DFT results

| Crystal | Case | Functional | Remark | Decadic logarithm of K_eq at 25 °C |
|---|---|---|---|---|
| the aqueous equilibrium [TiO(H2O)5]²⁺ + C2H2O4 ⇌ [TiO(C2H2O4)(H2O)4]²⁺ + H2O | ligand, in any protonation state: oxalate | ωB97M-V/SMD//B3LYP-D4 with 12 explicit outer waters plus a DLPNO-CCSD(T) correction found without them | not checked against measurements, and ωB97M-V/SMD's mean absolute error on binding constants is 1.8 log units; a structure keeps a stray imaginary mode | 0.8 |